Computed values

| compound | space group | method | result |
|---|---|---|---|
| Al$_2$O$_{11}$Sn$_4$ | P$\bar{1}$ | r2SCAN+D3(BJ) | Hill-averaged shear modulus G$_H$ 70.89 GPa; Hill-averaged Young's modulus 184.8 GPa; ν (Hill average) 0.303 |
| LiNbSeO6 | R3 | PET-OMat-S (machine-learned potential) | Hill-averaged shear modulus G$_H$ 96.74 GPa; Hill-averaged Young's modulus 229.2 GPa; second-order elastic constant C$_{11}$ 230.2 GPa; second-order elastic constant C$_{12}$ 30.02 GPa; second-order elastic constant C$_{13}$ 80.79 GPa; second-order elastic constant C$_{33}$ 260.8 GPa |
| CdO$_2$Sr | R$\bar{3}$m | SevenNet-l3i5 (machine-learned potential) | Hill-averaged shear modulus G$_H$ 32.25 GPa; Hill-averaged Young's modulus 86.73 GPa; second-order elastic constant C$_{11}$ 145.7 GPa; second-order elastic constant C$_{12}$ 77.56 GPa; second-order elastic constant C$_{13}$ 60.86 GPa; second-order elastic constant C$_{33}$ 148.4 GPa |
| Zr2ReRh | P4/mmm | MACE-MPA-0 (machine-learned potential) | Hill-averaged shear modulus G$_H$ 74.86 GPa; Hill-averaged Young's modulus 198.9 GPa; second-order elastic constant C$_{11}$ 359.8 GPa; second-order elastic constant C$_{12}$ 120.9 GPa; second-order elastic constant C$_{13}$ 115.0 GPa; second-order elastic constant C$_{33}$ 322.8 GPa |
| ordered Ba$_{0.8}$Ca$_{0.2}$Te | R$\bar{3}$m | PET-OMat-S (machine-learned potential) | Hill-averaged shear modulus G$_H$ 16.80 GPa; Hill-averaged Young's modulus 42.34 GPa; second-order elastic constant C$_{11}$ 49.52 GPa; second-order elastic constant C$_{12}$ 16.51 GPa; second-order elastic constant C$_{13}$ 21.55 GPa; second-order elastic constant C$_{33}$ 46.32 GPa |
| Al$_4$CuPd$_2$ | Cmmm | PET-OMat-S (machine-learned potential) | Hill-averaged shear modulus G$_H$ 62.28 GPa; Hill-averaged Young's modulus 159.2 GPa; ν (Hill average) 0.278; longitudinal sound speed in the polycrystalline material 5.841 km s⁻¹; S-wave velocity of the polycrystalline material 3.240 km s⁻¹; Debye temperature derived from elastic moduli 432.2 K |
| GaNbO$_4$ | F$\bar{4}$3m | PBEsol | Hill-averaged shear modulus G$_H$ 17.07 GPa; Hill-averaged Young's modulus 48.22 GPa; second-order elastic constant C$_{11}$ 105.6 GPa; second-order elastic constant C$_{12}$ 84.32 GPa; second-order elastic constant C$_{44}$ 23.45 GPa |
| Cl$_6$CsGeK | F$\bar{4}$3m | MACE-MPA-0 (machine-learned potential) | Hill-averaged shear modulus G$_H$ 5.56 GPa; Hill-averaged Young's modulus 13.85 GPa; Γ-point frequency of the computational cell's topmost phonon branch 296.6 cm^-1; ν (Hill average) 0.246; longitudinal sound speed in the polycrystalline material 2.458 km s⁻¹; S-wave velocity of the polycrystalline material 1.427 km s⁻¹ |
| Br$_5$ClCs$_2$Ru | I4mm | MACE-MPA-0 (machine-learned potential) | Hill-averaged shear modulus G$_H$ 4.97 GPa; Hill-averaged Young's modulus 12.90 GPa; Γ-point frequency of the computational cell's topmost phonon branch 256.5 cm^-1; ν (Hill average) 0.299; longitudinal sound speed in the polycrystalline material 2.068 km s⁻¹; S-wave velocity of the polycrystalline material 1.108 km s⁻¹ |
| NbNi$_2$Si$_3$ | P$\bar{4}$m2 | SevenNet-l3i5 (machine-learned potential) | Hill-averaged shear modulus G$_H$ 36.49 GPa; Hill-averaged Young's modulus 101.9 GPa; second-order elastic constant C$_{11}$ 223.5 GPa; second-order elastic constant C$_{12}$ 146.1 GPa; second-order elastic constant C$_{13}$ 131.2 GPa; second-order elastic constant C$_{33}$ 204.1 GPa |
| AsBeK$_2$PRb$_2$ | R3m | PET-OMAD-S (machine-learned potential) | Hill-averaged shear modulus G$_H$ 5.77 GPa; Hill-averaged Young's modulus 15.52 GPa; Γ-point frequency of the computational cell's topmost phonon branch 822.5 cm^-1; enthalpy of mixing ΔH$_{mix}$ from the R$\bar{3}$m end members Rb$_2$K$_2$BeAs$_2$ and Rb$_2$K$_2$BeP$_2$ -0.002 meV per atom; ν (Hill average) 0.343; longitudinal sound speed in the polycrystalline material 3.107 km s⁻¹ |
| ScZr3C | Pm-3m | MACE-MPA-0 (machine-learned potential) | Hill-averaged shear modulus G$_H$ 53.66 GPa; Hill-averaged Young's modulus 138.3 GPa; second-order elastic constant C$_{11}$ 166.6 GPa; second-order elastic constant C$_{12}$ 80.04 GPa; second-order elastic constant C$_{44}$ 61.97 GPa; ν (Hill average) 0.288 |
| Al$_2$BaSn$_3$ | P6/mmm | SevenNet-0 (machine-learned potential) | Hill-averaged shear modulus G$_H$ 9.82 GPa; Hill-averaged Young's modulus 27.47 GPa; second-order elastic constant C$_{11}$ 57.55 GPa; second-order elastic constant C$_{12}$ 36.48 GPa; second-order elastic constant C$_{13}$ 36.92 GPa; second-order elastic constant C$_{33}$ 75.79 GPa |
| GaN$_2$Y | R3m | PET-OMat-S (machine-learned potential) | Hill-averaged shear modulus G$_H$ 35.54 GPa; Hill-averaged Young's modulus 96.94 GPa; second-order elastic constant C$_{11}$ 190.1 GPa; second-order elastic constant C$_{12}$ 75.14 GPa; second-order elastic constant C$_{13}$ 72.18 GPa; second-order elastic constant C$_{33}$ 255.6 GPa |
| LaOPZn | R$\bar{3}$m | PET-OMat-S (machine-learned potential) | Hill-averaged shear modulus G$_H$ 49.46 GPa; Hill-averaged Young's modulus 125.6 GPa; second-order elastic constant C$_{11}$ 164.8 GPa; second-order elastic constant C$_{12}$ 64.99 GPa; second-order elastic constant C$_{13}$ 51.83 GPa; second-order elastic constant C$_{33}$ 153.2 GPa |
| CaO$_8$Sn$_3$Sr | Cm | rigid-ion Morse (force field) | Hill-averaged shear modulus G$_H$ 43.45 GPa; Hill-averaged Young's modulus 114.5 GPa; Γ-point frequency of the computational cell's topmost phonon branch 751.4 cm^-1; enthalpy of mixing ΔH$_{mix}$ from the C2/m end members Ca$_2$Sn$_3$O$_8$ and Sr$_2$Sn$_3$O$_8$ 7.805 meV per atom; ν (Hill average) 0.317; longitudinal sound speed in the polycrystalline material 5.493 km s⁻¹ |